Simulation summary

Compound  Space group  System  Functional  Remark  Result
Nb3V2Cr  Cmmm, no. 65  -  r2SCAN  -  average DOS within approximately ±0.4 eV of the Fermi level 1.330 states/eV per atom; ω_max(Γ) of the simulation cell 265.6 1/cm
La4P3Sb  Cmmm  -  PBEsol  -  E_f -1.45 eV/atom
Fe4CoNiB4  C2/m, no. 12  -  PET-OMat-S (machine-learned potential)  -  shear modulus (VRH average) 118.2 GPa; polycrystalline Young's modulus (Hill) 302.2 GPa; ω_max(Γ) of the simulation cell 793.2 1/cm; νH 0.279; longitudinal acoustic velocity (polycrystalline average) 7.247 km/s; transverse elastic wave velocity in the polycrystal 4.015 km/s
Sn3C5  P-43m, no. 215  -  PBEsol  -  longitudinal acoustic velocity (polycrystalline average) 6.500 km/s; transverse elastic wave velocity in the polycrystal 3.608 km/s; Debye temperature from elastic constants 511.5 K
Z phase (TaCrN)  -  +1.5% biaxial strain parallel to (001), zero out-of-plane strain  MACE-MPA-0 (machine-learned potential)  without LO-TO splitting  highest-frequency Γ mode without LO–TO splitting 396 1/cm
Zr3Pd4Sb4  I-42m, no. 121  -  r2SCAN  without LO-TO splitting  highest-frequency Γ mode without LO–TO splitting 219 1/cm
Fe2Pd  Cmmm, no. 65  -  LDA (VWN)  -  magnetic moment 1.89 μB per atom
YMgAl  P-62m, no. 189  -  SevenNet-0 (machine-learned potential)  -  E_f -0.20 eV/atom